Calculated properties

Q: What does GGA-PBEsol give for rhombohedral Cd5Be2S7 (R3m)?
A: The heat of formation is -0.64 eV/atom.

Q: What does LAK give for tetragonal HfTi4N5 (I4/m)?
A: The heat of formation is -1.81 eV/atom.

Q: What does MACE-MPA-0 (machine-learned potential) give for Zn4HfSnO8 (P2/m)?
A: The heat of formation is -2.03 eV/atom.

Q: What does LDA give for PbSi9 (I-4m2)?
A: The heat of formation is 0.11 eV/atom.

Q: What does PET-OMat-S (machine-learned potential) give for trigonal In2Ga4N3As3 (P3m1)?
A: The heat of formation is -0.06 eV/atom.

Task: estimate the LDA result for orthorhombic CoMoSi4 (Cmme) (remark: doubtful: it includes the strain energy of another functional's geometry).
Answer: heat of formation -0.32 eV/atom

Q: What does r²SCAN give for rhombohedral AuAsO2 (R-3m) (remark: doubtful: it includes the strain energy of another functional's geometry)?
A: The heat of formation is -0.38 eV/atom.

Q: What does LDA give for Cs2LiBiCl6 (P4/mmm)?
A: The heat of formation is -1.72 eV/atom.